Calculated properties

compound & symmetry & case & method & remark & result \\
\hline
reaction NiCp(NO)* → Ni(Cp)* + NO* on Ni-terminated δ-Ni2Si(100) (axes b < a < c) precovered with 2.9 N(CH3)2 per nm² & - & slab area 1.05 × 10⁻¹⁴ cm² per cell & r2SCAN+rVV10//rev-vdW-DF2 & the same calculation in rev-vdW-DF2 missed its lab check on clean surfaces' barriers; the layer rearranges into a higher form than its reference, and a lower one may exist; an adsorbate's ring lies on the surface, and has nearly left its metal; the barrier may be too high, as the path starts above the reactants' lowest state & reaction barrier measured from the adsorbed reactant 0.50 eV \\
pre-reactive complex for the protonolysis reaction Ga(C₂H₅)₂(NH₂) + NH₃ → Ga(C₂H₅)(NH₂)₂ + C₂H₆ in the gas phase & - & singlet state & ωB97M-V//ωB97X-D3(BJ) & not checked against measurements & relative enthalpy at 298 K (vs. separated reactants) -58.1 kJ mol⁻¹ \\
vitreous ZrO₂ & - & reaction Zr-O + CH3OH → Zr-OCH3 + H-O of one molecule with one Zr-O bond, local geometry of one site selected for a low transition state: Zr–O 2.01 Å, Zr–O–Zr 150°, 7 O nearest neighbours at the attacked Zr, 2 Zr at the leaving O & PBE0-D3(BJ) on r2SCAN+rVV10 geometries & the same calculation in r2SCAN+rVV10 missed its lab check on reaction energies; a learned potential made the glass; other bonds change too; the search is unsure in glasses with a metal; the molecule falls apart with no barrier; includes a lasting rearrangement of the glass & reaction energy relative to the gas-phase molecule and the pristine glass (negative = exothermic) -0.07 eV \\
F-covered bixbyite In₂O₃(111) with 3.4 F atoms per nm² & - & reaction In(CH3COO)2* + F* + CH3COOH(g) → In(CH3COO)3* + HF(g) at a top In atom (originally bonded to 3 O and 3 F), periodic surface cell, 1.78 nm² in area & ωB97M-V//r2SCAN+rVV10 & not checked against measurements; a state may be metastable & energy of reaction for ligand uptake -0.21 eV \\
Tc–Re pair (neutral atoms, isolated) & - & lowest-energy spin-unrestricted solution found & scalar-relativistic CCSD(T) & unlike r2SCAN's & net number of unpaired spins at a separation of 2 Å 0.00 \\
clean β-Si₃N₄(10-10) surface & - & Cl atom (bonded to Si; one of 3 alike) of intact adsorbed SiCl4, surface coverage 0.76 nm⁻² & HSE06 ΔSCF on r2SCAN+rVV10 geometries & its lab check passed, but had no case like this; at best metastable, as a reacted form is lower & Cl 2p3/2 BE (vs. E_vac of the adsorbate-free surface, one-point calibration to experiment) 206.76 eV \\
In-La co-doped wurtzite AlN with 16.7% In and 16.7% La on the cation sites & - & stress-free, Al₃₂In₈La₈N₄₈ SQS supercell, one configuration & r2SCAN+rVV10 & - & average Bader charge of Al 2.48 e; average Bader charge of In 1.50 e; average Bader charge of La 1.81 e; average Bader charge of N -2.21 e \\
tantalum hemicarbide (Ta₂C) & P-3m1, trigonal & Cd solute, chemical potentials bounded by the elemental phases or spontaneous vacancy formation, competing compounds not considered & optB86b-vdW on r2SCAN geometries & the same calculation in r2SCAN missed its lab check & equilibrium E_a for Ta-vacancy-assisted diffusion from the ground-state site, Ta-rich 8.19 eV; equilibrium E_a for Ta-vacancy-assisted diffusion from the ground-state site, C-rich 7.20 eV \\
(21-34) twin interface in WC-type TaN & - & - & LDA + Landauer transport & the same calculation in r2SCAN missed its lab check on pure metals' clean boundaries; a lower structure may exist; sensitive to the cell, as the crystal has few channels; its magnetic state is unsure & RA of the spin-up channel alone 182 fΩ m²; specific resistance for spin-down electrons 182 fΩ m² \\
In-Ga-O in the amorphous phase (In:Ga at. ratio 1:5) & - & O atom (bonded to 1 In and 2 Ga at 1.85 to 2.07 Å), undefected host, quenched structure no. 7 & r2SCAN with semicore states & such values missed their lab check; a learned potential made the glass & ¹⁷O quadrupole coupling C_Q (eQV_zz/h) 6.35 MHz \\
tungsten (W) & Im-3m, cubic & atomic H adsorbate on the (110)-oriented surface, H adsorbed at the step of unreconstructed (5 4 -1) (step line along [1-11], 11.6 Å terraces), one per 8.2 Å of step, bonded to 2 W of the step foot and 1 W of the terrace & GGA-PBEsol & not checked against measurements; on a coarse k-mesh; may be a saddle & energy relative to the most stable step site 0.40 eV \\
adsorbate-free Ni(111) & - & C atom (in CO; bonded to O, and to 3 Ni of the surface) of the adsorbed product of the step CoCp(CO)2 → Co(C5H5)(CO)* + CO*, surface coverage 1.20 nm⁻² & PBEsol ΔSCF on r2SCAN+rVV10 geometries & not checked against measurements; the product may have lower forms & C 1s binding energy shift vs. C bound to O and Co in gaseous CpCo(CO)2 (adsorbate-free surface's work function added) -2.10 eV \\
HCOOH* → HCOO* + H*, Rh(111), 2.5 Me-amd nm⁻² precoverage & - & 1.57 nm² cell, Me-amd: N,N'-dimethylacetamidinate & harmonic transition-state theory on RPBE//rev-vdW-DF2 & - & 200 °C forward rate constant, log10(k/s⁻¹) 5.4; 300 °C forward rate constant, log10(k/s⁻¹) 6.6; 400 °C forward rate constant, log10(k/s⁻¹) 7.4; 300 °C reverse rate constant per site at unit coverages, log10(k/s⁻¹) 7.1 \\
amorphous In-Ga-Zn oxide (In:Ga:Zn = 1:3:6) & - & O atom (bonded to 1 Ga and 3 Zn; 2.78 Å from the defect) at interstitial H (charge -1; as H on metal; nearest metals Zn at 1.7 Å, Ga at 1.9 Å, Zn at 2.1 Å, Ga at 2.4 Å and Zn at 2.9 Å) & HSE06 on r2SCAN geometries & such values missed their lab check; a learned potential made the glass; usually not the lowest form at this charge; the sign means little, as η is near 1 & ¹⁷O quadrupole coupling C_Q (eQV_zz/h) 3.74 MHz \\
(10-10)-oriented GaN with one Ga–NH₂ bond per surface Ga and one N–H bond per surface N & - & etch step *Ga + *NH2 + HCl(g) → *Ga-Cl + NH3(g) (HCl turning NH2 into NH3; once the site has reacted with 1 HCl), simulation box with 0.99 nm² in-plane area & r2SCAN+rVV10 & includes the relief of any strain from the step before; other bonds change too & highest occupied eigenvalue of the reacted slab, referenced to the vacuum level, with no gas-phase products present -6.34 eV; lowest unoccupied eigenvalue of the reacted slab, referenced to the vacuum level, with no gas-phase products present -4.28 eV; outward surface dipole change per cell from before to after the step, with any gas-phase product removed -0.68 e Å \\
w-aluminum nitride & - & Hᵢ–Ca_{Al} complex, overall spin moment 1 μB when the defect charge is +1, 0 μB when it is 0 & HSE06 + one-dimensional multiphonon theory & the carrier changes its orbital on the way; from an extrapolated curve; such values missed their lab check badly, and real capture can be far faster & direct multiphonon hole capture cross-section at room temperature, charge state 0 7.1e-15 cm²; direct multiphonon hole capture cross-section at 150 K, charge state 0 1e-14 cm²; direct multiphonon hole capture cross-section at 450 K, charge state 0 5.6e-15 cm²; nonradiative hole capture coefficient at room temperature, direct multiphonon emission, for a centre initially in charge state 0 6.6e-08 cm³/s; thermal activation energy of σ_p near 300 K, hole capture by the defect in charge state 0 -0.02 eV \\
4H-SiC(0001), with one H on each top Si atom & - & etch step (*C)3Si• + COF2(g) → (*C)3SiF + COF(g) (the dangling bond taking F from COF2), 0.98 nm² cell & r2SCAN+rVV10 & not checked against measurements; on the hexagonally stacked one of this polytype's two terraces & E_ads of the reactant (negative if bound) -0.16 eV; relative energy of the separated products (separated reactants = 0) -1.34 eV; energy change on forming the adsorbed products from the separated reactants -1.51 eV; desorption energy of the gas-phase product 0.17 eV \\
reaction Sc(cyclo[CCHCHCHCH])CpCl* → ScCpCl* + cyclo[CCHCHCHCH]* on Sc/Si-terminated ScSi(010) (axes c < a < b) & - & - & rev-vdW-DF2 & this method puts whole depositions too far uphill & reaction energy for separately adsorbed reactants and products 0.98 eV \\
aqueous reaction of HF with B(OH)₂-OSi(OH)₃ (a model cluster for borosilicate glass) that breaks the B–O bond & - & no additional explicit H2O molecules, 1 mol/L etchant, associative route & DLPNO-CCSD(T)/CBS//B3LYP-D4 plus ωB97M-V/SMD solvation & this method missed its lab check & free energy of the pre-reaction complex with respect to the isolated reactants at 25 °C 10.9 kJ mol⁻¹; ΔG(INT1, adduct) at 25 °C relative to separated reactants 80.3 kJ mol⁻¹; Gibbs energy ΔG of transition state 2 (transfer of hydrogen) relative to the infinitely separated reactants at 25 °C 92.1 kJ mol⁻¹; free energy of intermediate 2 (an adduct) with respect to the isolated reactants at 25 °C 9.2 kJ mol⁻¹; relative Gibbs energy of TS3 (B-O scission and H transfer, 25 °C, separated reactants = 0) 111.4 kJ mol⁻¹; G(product complex) − G(separated reactants) at 25 °C -4.6 kJ mol⁻¹ \\
a 5-atom Mn cluster on bare MgO(100) & - & lowest form found, unreacted with the surface & r2SCAN+rVV10 & this method missed its lab check & E_b = [n E_adatom/slab − E_cluster/slab − (n − 1) E_slab]/n 0.87 eV; reaction energy for cluster(N) → cluster(N−1) + isolated adatom, all adsorbed 1.48 eV; E_bind per atom, free-atom reference (positive = stable) 1.85 eV; splitting energy into 3-atom + 2-atom adsorbed clusters 2.13 eV \\
bare CoSi2(111), ending in a Si-Co-Si trilayer & - & ordered monolayer of the phosphonic acid C18H39O3P (R-PO(OH)2 → RPO3H* + ½ H2, R = octadecyl), 3.28 × 10¹⁴ molecules/cm², 2 per cell & rev-vdW-DF2 & - & tail gauche bond count 0 per cell; average number of bonds to the surface 1.5 per molecule; mean bond length between adsorbate O and surface Si 1.75 angstrom \\
Cu & Fm-3m & Rh-N pair (Rh on Cu's site and interstitial N), 108-site supercell, 3.09 Å apart, sharing 3 host neighbours, N beside 6 Cu & RPBE on rescaled r2SCAN geometries & not checked against measurements & binding energy (positive for attraction) -0.067 eV \\
Ga dangling bond (backed by two As and one O) with Ge in place of the Ga near the interface of Al2O3 on Ga-terminated GaAs(001) & - & depth 0.7 Å in GaAs from interface 1, upper cation-terminated GaAs(001)/Al₂O₃ interface & HSE06 hybrid DFT & one site in one model & total spin magnetization in charge state +2 0.00 μ_B; closest-neighbor bond length of the Ge atom, to O, charge state +2 1.774 angstrom; IAO charge of the Ge atom, charge state +2 0.79 e \\
CdTe (F-43m) with Br on 1.56% of the Te sites (2.3×10²⁰ cm⁻³) & - & periodic array of neutral dopants, at the undoped r2SCAN+rVV10 lattice, no spin-orbit coupling & LAK on r2SCAN geometries & the same calculation in HSE06 missed its lab check & calculated doping-induced band gap change between the host-like band edges -0.043 eV \\